DFT results

At the r2SCAN meta-GGA level, Hfᵢ migration in wurtzite BeO (path: the lowest for long-range travel within one plane, charge +2) (remark: a rival form or path lies close; a doubtful electronic state; not checked against measurements) shows an energy barrier to migration with the cell volume changed hydrostatically by -1.5% of 2.328 eV, an energy barrier to migration with the cell volume changed hydrostatically by +1.5% of 2.149 eV, an activation energy for migration under +2% biaxial strain in the (001) plane of 1.817 eV, an activation energy for migration in the most favorable orientation, uniaxially stressed along [100] to -1% strain of 2.192 eV and an activation energy for migration in the most favorable orientation, uniaxially stressed along [100] to +1% strain of 2.068 eV.

At the RPBE level, V_Ni-mediated Ge_Ni diffusion in Ni (path: the lowest for long-range travel) (remark: this method missed its lab check) shows an energy barrier to migration with the cell volume changed hydrostatically by -1.5% of 1.102 eV, an energy barrier to migration with the cell volume changed hydrostatically by +1.5% of 1.034 eV, a minimum hopping barrier among orientations at ε_biaxial = -2% in the (111) plane of 1.104 eV, a minimum hopping barrier among orientations at ε_biaxial = +2% in the (111) plane of 0.982 eV, an activation energy for migration in the most favorable orientation, uniaxially stressed along [100] to -1% strain of 1.040 eV and an activation energy for migration in the most favorable orientation, uniaxially stressed along [100] to +1% strain of 0.996 eV.